aqueous-phase [Sn(C6H6O7)(H2O)], distorted seesaw, singlet, ligand bound by 1 alcohol OH and 2 carboxyl O, protonated at carboxyl O and coordinated alcohol O; ligand, in any protonation state: citrate by B3LYP-D4/C-PCM with no outer waters → bond distance d(O–H) for the H with the most positive atomic charge 0.977 Å, zero-point energy (ZPE) 402.3 kJ/mol, co-ordination number of the tin centre 4
aqueous [Y(C5H7O2)(OH)(H2O)5]⁺, square antiprismatic, singlet, ligand bound by 2 carbonyl O; ligand, in any protonation state: acetylacetonate by B3LYP-D4/C-PCM with no outer waters → bond distance d(O–H) for the H with the most positive atomic charge 0.970 Å, zero-point energy (ZPE) 636.5 kJ/mol, co-ordination number of the yttrium centre 8
aqueous [Hg(C6H5N3)(H2O)5]²⁺ ion, distorted octahedral, singlet, ligand bound by 1 ring N, protonated at ring N; ligand, in any protonation state: benzotriazole by B3LYP-D4/C-PCM with no outer waters → bond distance d(O–H) for the H with the most positive atomic charge 0.973 Å, zero-point energy (ZPE) 598.3 kJ/mol, co-ordination number of the mercury centre 6
[VCl5(H2O)]⁻ in aqueous solution, octahedral, doublet by B3LYP-D4/C-PCM with no outer waters → bond distance d(O–H) for the H with the most positive atomic charge 0.972 Å, zero-point energy (ZPE) 81.1 kJ/mol, co-ordination number of the vanadium centre 6
aqueous-phase [In(H2PO4)3(H2O)3], octahedral, singlet, ligand bound by 3 phosphoryl O, protonated at phosphoryl O ×6; ligand, in any protonation state: phosphate by B3LYP-D4/C-PCM with no outer waters → bond distance d(O–H) for the H with the most positive atomic charge 0.974 Å, zero-point energy (ZPE) 503.5 kJ/mol, co-ordination number of the indium centre 6
aqueous [MgBr(H2O)5]⁺, octahedral, singlet by B3LYP-D4/C-PCM with no outer waters → bond distance d(O–H) for the H with the most positive atomic charge 0.970 Å, zero-point energy (ZPE) 319.3 kJ/mol, co-ordination number of the magnesium centre 6
aqueous [Sc(C3H3O4)(H2O)5]²⁺, pentagonal bipyramidal, singlet, ligand bound by 2 carboxyl O, protonated at carboxyl O; ligand, in any protonation state: malonate by B3LYP-D4/C-PCM with no outer waters → bond distance d(O–H) for the H with the most positive atomic charge 0.972 Å, zero-point energy (ZPE) 498.6 kJ/mol, co-ordination number of the scandium centre 7
[Cr(H3SiO4)2(H2O)4]⁺ cation in water, octahedral, quartet, ligand bound by 2 O, protonated at O ×6; ligand, in any protonation state: silicate by B3LYP-D4/C-PCM with no outer waters → bond distance d(O–H) for the H with the most positive atomic charge 0.972 Å, zero-point energy (ZPE) 519.1 kJ/mol, co-ordination number of the chromium centre 6